crystal  space group  functional  result  experiment
Ti2TaBi  P4/mmm  r2SCAN  distance between the nearest titanium and tantalum atoms 2.87 angstrom; distance between the nearest titanium and bismuth atoms 2.96 angstrom  -
C5H10CuO6  P21  r2SCAN+rVV10  incompressibility 26 GPa  -
Ti4Mn3Rh  Pmmm  r2SCAN  ωp 4.25 eV; rms Fermi velocity ⟨v_F²⟩^(1/2) 3.98 ×10⁵ m/s; ρλ 12.4 ×10⁻¹⁶ Ω m²; lowest Drude plasma frequency 3.85 eV; maximum plasma energy ħω_p 4.64 eV; product of resistivity and electron mean free path along the most favourable axis 9.85 ×10⁻¹⁶ Ω m²  -
NiPt5Zn6  P2/m  r2SCAN  reflectivity at 450 nm 52 %; reflectivity at 550 nm 57 %; reflectivity at 633 nm 59 %; reflectivity at 650 nm 60 %  -
Rb2LiCoO4  Fddd  r2SCAN+U  me* along b 9.2 m₀; electron effective mass along a 15 m₀  -
ScNiZn2  Cmcm  r2SCAN  formation energy from the elements -0.4 eV/atom  -
Ca3PtIn3Si2  P-62m  r2SCAN  unscreened intraband plasma energy 3.21 eV; first (lowest) plasmon energy 13.06 eV; solar absorptance αs (opaque) 47 %; T_vis of a 10 nm film 20 %; hyperbolic window width 0.00 eV; absorptive part ε2 of the interband dielectric function averaged from 800 to 2500 nm 17  -
BaPtSi  P2_1/c  r2SCAN  real part of the dielectric function at 633 nm -0.47; dielectric loss factor ε″ at 633 nm wavelength 12  -
Cs3Ce2ZrS6  C2/m  r2SCAN+rVV10  Ce 5d PDOS at EF (states/eV/Ce atom) 0.62; Ce 4f PDOS at EF (states/eV/Ce atom) 0.49; Zr 4d PDOS at EF (states/eV/Zr atom) 2.24; S 3p PDOS at EF (states/eV/S atom) 0.081  -
Rb3U2TiS6  C2/m  HSE06  computed electronic band gap 0.6 eV  -
NaAgBe2F6  C2/c  r2SCAN shifted to the HSE06 gap  lowest photon energy with direct absorption coefficient α_dir ≥ 1 μm⁻¹ 6.79 eV; computed optical absorption onset relative to Eg 1.47 eV; lowest photon energy with direct absorption coefficient α_dir ≥ 10 μm⁻¹ 8.77 eV; direct absorption coefficient at 589 nm 0.00 per μm; theoretical maximum power conversion efficiency of a 0.5 μm thick solar cell from direct absorption 0.0 %  -
ScTi2Pt3  P2/m  r2SCAN  DOS at the Fermi level (SOC included) 0.57 per eV per atom; cohesive energy Ec including the spin-orbit interaction 5.83 eV/atom  -
2H-gallium(III) antimonide  -  r2SCAN+rVV10  DOS effective mass md* of the conduction band 0.19 m₀; conduction band effective density of states Nc at 300 K 2.1e+18 per cm³; gap to the next-higher conduction band 0.09 eV; hole mass 0.40 m₀; density of states effective mass of holes 0.64 m₀; Nv at 300 K 1.3e+19 per cm³  GaSb (cubic, F-43m): hole mass 0.4 m_e
Ca2CoC4  Ibam  r2SCAN  mean Bader effective charge QB of Ca 1.49 e; mean Bader effective charge QB of Co 0.48 e; mean Bader effective charge QB of C -0.87 e  -
BaFeIrAs2  I-4m2  r2SCAN  5p-projected electron count per Ba site in the occupied bands 6.0; normalized first moment of the occupied Ba 5p projected density of states about EF -14.25 eV; 3d-projected electron count per Fe site in the occupied bands 6.7; normalized first moment of the occupied Fe 3d projected density of states about EF -3.18 eV; 5d-projected electron count per Ir site in the occupied bands 8.1; normalized first moment of the occupied Ir 5d projected density of states about EF -3.38 eV  -
V2CrNi  P4/mmm  r2SCAN  mean V Bader volume 10.8 Å^3; mean Cr Bader volume 13.3 Å^3; mean Ni Bader volume 14.6 Å^3  -
AgGaP2S6  C2  r2SCAN+rVV10  elastic shear modulus 18.7 GPa; Young's modulus (Y) 47.5 GPa; Poisson ratio 0.27; crystal density 3.49 g/cm^3; modulus of hydrostatic compression 27.4 GPa; universal anisotropy index (5G_V/GR + KV/KR − 6) 4.8  -
V2GaC  P6_3/mmc  r2SCAN  mean V Bader volume 9.4 Å^3; mean Ga Bader volume 17.8 Å^3; mean C Bader volume 10.5 Å^3  -
ScGa6  P4/nbm  r2SCAN  reflectivity at 450 nm 68 %; reflectivity at 550 nm 65 %; reflectivity at 633 nm 67 %; reflectivity at 650 nm 67 %  -
LaNi2Cu4  I4/mmm  r2SCAN  volume 14 Å³ per atom  -
LuCu6O8  Fm-3m  r2SCAN  mean Bader effective charge QB of Lu 2.24 e; mean Bader effective charge QB of Cu 1.12 e; mean Bader effective charge QB of O -1.12 e  -
SrRhCu2  Pmmn  r2SCAN  ρλ product along the least favorable axis 65.0 ×10⁻¹⁶ Ω m²  -
Mg6Au5As  Immm  r2SCAN  mean Mg Bader volume 5.8 Å^3; mean Au Bader volume 29.7 Å^3; mean As Bader volume 29.9 Å^3  -
TiNbSnC  P6_3mc  r2SCAN  Ti 3d PDOS at EF (states/eV/Ti atom) 0.95; Nb 4d PDOS at EF (states/eV/Nb atom) 1.04; Sn 5s PDOS at EF (states/eV/Sn atom) 0.044; Sn 5p PDOS at EF (states/eV/Sn atom) 0.22; C 2p PDOS at EF (states/eV/C atom) 0.074  -